DFT results

Crystal  Space group  Case  Theory  Remark  Result
hexagonal TaN  P$\bar{6}$2m  Ar in an interstitial position, most stable site, Ar next to 4 Ta and 6 N  r2SCAN  -  partial charge on argon from Bader analysis -0.24 e; argon atomic volume V from Bader partitioning 11.0 Å3
a-MgAl$_2$O$_4$  -  one Ar atom, at one cell's lowest site, centred 2.15 Å from the nearest atom of the undisturbed glass, closest contact Ar to O 2.59 Å, at rest  r²SCAN+rVV10  a learned potential made the glass; bonds of the glass change  Bader atomic charge Q(Ar) -0.07 e; max. glass-atom displacement 0.58 angstrom; glass strain energy 0.67 eV
orthorhombic TiSi$_2$  Cmcm  V_Si–Ar complex, the lowest of the inequivalent Si sites, Ar next to 4 Ti and 8 Si  r2SCAN  -  partial charge on argon from Bader analysis -0.23 e; argon atomic volume V from Bader partitioning 15.2 Å3